Within r2SCAN+rVV10, chlorine replacing bromine (Cl(Br)) in TlCsBr2 (R-3m) (1 of 14 replaced) is found to have an energy of substitution of -0.21 eV. The (100) surface of Cu2GeSSe2 (Cmc21) (5.8 Å film) was studied in HSE06, where its surface formation energy equals 0.15 J/m2. Within r2SCAN, a neutral iridium-on-copper antisite defect (Ir(Cu)) in CuIrSc2 (P4/mmm) (supercell size: 32 atoms) is found to have an average nearest-neighbor outward relaxation at the defect site of -0.011 Å and a maximum host-atom displacement of 0.012 Å. Within r2SCAN+D3(BJ), P substituting for N in Mo3Zn2N (P4132) (1 in 4) is found to have an energy of substitution of 1.50 eV. Within r2SCAN, a (001) film of ScGe (about 10 Å thick, with Lu for the outermost Sc) is found to have a work function φ of 2.68 eV. Tl4Cs4Te4SeS (P-1) was studied in PET-OMAD-S (machine-learned potential), where its ΔE_f equals -0.64 eV per atom. A neutral gold-on-sulfur antisite defect (Au(S)) (site 3 of 4) in AuAsS4 (P-1) (supercell size: 36 atoms) was studied in LDA (remark: doubtful: the moment doesn't fit the electron count, so bands are partly filled on this k-mesh), where its total magnetization of the cell equals 0.591 μB and its largest local spin magnetic moment μ_spin equals 0.102 μB. Within r2SCAN+D3(BJ)-ATM, a (100) slab of MoNb5Ti2 (I4/mmm) (thickness t = 6.8 Å) is found to have a surface formation energy of 2.41 J/m2. Within TASK, Tl2MgSiTeSe3 (Cm) is found to have a hole effective mass (harmonic mean over directions) of 0.673 m0. A neutral silicon-on-magnesium antisite defect (Si(Mg)) in NiMgSi3 (I4mm) (supercell size: 25 atoms) was studied in r2SCAN, where its average nearest-neighbor outward relaxation at the defect site equals 0.016 Å and its maximum host-atom displacement equals 0.294 Å. Within PBEsol, the (100) surface of CaFePN (P4/nmm) (3.6 Å film) is found to have a near-Fermi-level density of states (DOS, window half-width ≈ 0.2 eV) of 0.609 states/eV per atom, a spin polarisation of the electronic states near the Fermi level of -44.73 % and a largest local spin magnetic moment μ_spin of 1.560 μB. A (010) slab of In2HgCu2S5 (Cm) (thickness t = 7.9 Å) was studied in TM, where its VBM depth below vacuum equals 5.06 eV.